monoclinic (P21/c) ZrO2 with Ce on 12.5% of the cation sites, with the dopants clustered on neighbouring sites, stress-free, Zr28Ce4O64 cell by HSE06 on r2SCAN+rVV10 geometries (remark: not checked against measurements) => highest filled level relative to the polar Pca21 phase's (aligned at the anions) -0.04 eV, lowest empty level relative to the polar Pca21 phase's (aligned at the anions) 0.05 eV
tetragonal (P42/nmc) HfO2 co-doped with Y on 6.25% and Ti on 3.12% of the cation sites, with compensating vacancies on 1.56% of the O sites, cell and ions relaxed to zero stress, single Hf29Y2TiO63 SQS cell by HSE06 on r2SCAN+rVV10 geometries (remark: not checked against measurements) => highest filled level relative to the polar Pca21 phase's (aligned at the anions) -0.12 eV, lowest empty level relative to the polar Pca21 phase's (aligned at the anions) 0.93 eV
non-polar orthorhombic HfO2 (space group Pbcn) doped with 6.25 cat.% In and charge-balanced by oxygen vacancies on 1.56% of oxygen sites, cell and ions relaxed to zero stress, single Hf30In2O63 SQS cell by HSE06 on r2SCAN+rVV10 geometries (remark: not checked against measurements) => highest filled level relative to the polar Pca21 phase's (aligned at the anions) -0.35 eV, lowest empty level relative to the polar Pca21 phase's (aligned at the anions) -0.62 eV
monoclinic (P21/c) HfO2 with In on 3.12% of the cation sites and Ta on 3.12% of the cation sites, stress-free, one quasi-random Hf30InTaO64 cell by HSE06 on r2SCAN+rVV10 geometries (remark: not checked against measurements) => highest filled level relative to the polar Pca21 phase's (aligned at the anions) 0.04 eV, lowest empty level relative to the polar Pca21 phase's (aligned at the anions) -0.06 eV